Computed values

trigonal ordered Sc0.5In0.25Al0.25N in P3m1 by PBE → formation enthalpy -1.1 eV atom⁻¹
GaAl3As3Sb in Cm by PBE+D3(BJ) (remark: doubtful: it includes the strain energy of another functional's geometry) → formation enthalpy -0.3 eV atom⁻¹
α-alumina by r²SCAN+D3(BJ) (remark: doubtful: it includes the strain energy of another functional's geometry) → formation enthalpy -3.3 eV atom⁻¹ [measured: formation enthalpy -1675.7 kJ/mol, or -3.4735 eV/atom (rhombohedral, 298 K)]
triclinic Ag2CoCu2Rh3 in P1 by MACE-MPA-0 (machine-learned potential) → formation enthalpy 0.2 eV atom⁻¹
orthorhombic ordered Al0.5In0.5As0.25Sb0.75 in Amm2 by PBEsol → formation enthalpy -0.1 eV atom⁻¹
monoclinic ordered In0.125Ga0.5Al0.375Sb0.125As0.875 in Pm by PBE (remark: doubtful: it includes the strain energy of another functional's geometry) → formation enthalpy -0.3 eV atom⁻¹
rhombohedral gallium(III) selenide (Ga2Se3) in R-3c by AM05 (remark: doubtful: it includes the strain energy of another functional's geometry) → formation enthalpy -0.4 eV atom⁻¹ [measured: Ga2Se3 (phase not stated): formation enthalpy -406 kJ/mol]
monoclinic scandium niobate (ScNbO4) in Pc by LDA → formation enthalpy -3.6 eV atom⁻¹
hexagonal Ga2InN3 in P63/mcm by LDA (remark: doubtful: it includes the strain energy of another functional's geometry) → formation enthalpy 0.0 eV atom⁻¹
hexagonal zirconium disulfide (ZrS2) in P63mc, free-standing 2D crystal, 1 layer by LDA (remark: doubtful: it includes the strain energy of another functional's geometry) → formation enthalpy -1.6 eV atom⁻¹
orthorhombic mercuric sulfate (HgSO4) in Pmn21, free-standing 2D crystal, 1 layer by r²SCAN+rVV10 → formation enthalpy -1.1 eV atom⁻¹
triclinic ordered Mg0.4Cd0.4Hg0.2Te0.4Se0.6 in P1 by vdW-DF-cx (remark: doubtful: it includes the strain energy of another functional's geometry) → formation enthalpy -0.7 eV atom⁻¹